Simulation summary

Crystal  Case  Method  Remark  0/-1 CTL with respect to the VBM of Si [eV]
Si3≡Si• center with its central Si replaced by B near the interface between HfSiO4 and Si(001)  interface 2 (lower Si(001) face in contact with HfSiO4), 0.6 Å into the Si  HSE06 hybrid DFT  one site in one model; this method missed its lab check  1.04